{"formula": "amorphous InGaZnO4 (cooled at 270 K/ps)", "case": "Ga atom (bonded to 5 O; 3.55 Å from the defect) at an O vacancy holding two H (charge +2; as one H on metal and a hydroxyl; the missing O was bonded to 2 In and 1 Ga; nearest metals Ga at 1.8 Å, In at 2.4 Å, Zn at 2.9 Å, In at 3.0 Å and In at 3.7 Å)", "xc": "r²SCAN", "remark": "not checked against measurements; a learned potential made the glass; without the cell's charged background, about 0.2 eV higher per unit of positive charge; with the core hole its sign may differ", "initial-state Ga 1s binding energy relative to the average for gallium in the defect-free film [eV]": 0.37, "initial-state Ga 1s core-level shift (CLS) from the same atom's binding energy in the pristine structure [eV]": 0.23}